First-principles data

1. TmNiSb (space group F-43m), conduction electrons: HSE06 largest ratio of power factor to scattering time at 300 K 21 ×10¹⁰ W/(m K² s), largest ratio of power factor to scattering time at 600 K 53 ×10¹⁰ W/(m K² s), largest ratio of power factor to scattering time at 900 K 88 ×10¹⁰ W/(m K² s)
2. ZnAl4As4Se (space group R3m), free holes: r²SCAN+SOC maximum PF/τ at 300 K with a Seebeck coefficient of at least 100 μV/K in magnitude 2.8 ×10¹⁰ W/(m K² s), maximum PF/τ at 600 K with a Seebeck coefficient of at least 100 μV/K in magnitude 13 ×10¹⁰ W/(m K² s)
3. AgCdInSe3 (space group Cm), free holes: r²SCAN+SOC (remark: The undoped crystal's own electrons and holes change the coefficient by 10 μV/K or more up to 10¹⁸ per cm³ at 300 K, up to 10¹⁹ at 600 K and up to 10²⁰ at 900 K, and the second set's often at heavier doping and lower temperature too. Those values, of which some even have their sign reversed, hang on the gap, and on giving electrons and holes the same relaxation time. r2SCAN usually makes a gap too narrow. HSE06 gives these bands a gap of 0.71 eV) largest ratio of power factor to scattering time at 300 K 12 ×10¹⁰ W/(m K² s), largest ratio of power factor to scattering time at 600 K 21 ×10¹⁰ W/(m K² s), largest ratio of power factor to scattering time at 900 K 29 ×10¹⁰ W/(m K² s)
4. Sr3Y(BO3)3 (space group R-3), holes: r²SCAN+SOC (remark: The holes are so heavy that they may hop rather than move in bands, which the calculation assumes) largest ratio of power factor to scattering time at 300 K 8.9 ×10¹⁰ W/(m K² s), largest ratio of power factor to scattering time at 600 K 8.3 ×10¹⁰ W/(m K² s), largest ratio of power factor to scattering time at 900 K 7.4 ×10¹⁰ W/(m K² s)